Computed values

Crystal & Space group & System & Theory & Remark & Result \\
\hline
Mo2Se3S & #156 & gap: HSE06, wavelength: 589, thickness: 500 & r2SCAN+rVV10 & - & calculated Kane energy of the transition across the least direct gap 0.09 eV \\
Th3In4 & #148 & - & GGA-PBE & - & density 9.51 g/cm³; energy above competing phases 49 meV/atom; cohesive energy 4.30 eV/atom; states at Fermi level 0.64 per eV per atom \\
LaPo & #225 & - & r2SCAN+rVV10 & - & formation energy -1.48 eV/atom \\
InBr & #63 & - & r2SCAN+rVV10 with independent particles and HSE06's gap, where absorption reaches 1 per μm & by direct transitions alone, 0.50 eV above the indirect gap & photon energy at which absorption reaches 1 per μm 1.71 eV \\
AgPO3 & #14 & - & r²SCAN & - & electronic permittivity 3.17 \\
KSr5Pt6 & #187 & - & r2SCAN+rVV10 & - & formation energy -0.70 eV/atom \\
LuScNi2B8 & #38 & - & r²SCAN & - & bulk modulus 216 GPa \\
Y2MnH6 & #225 & - & r²SCAN & - & volume 9.2 Å³/atom \\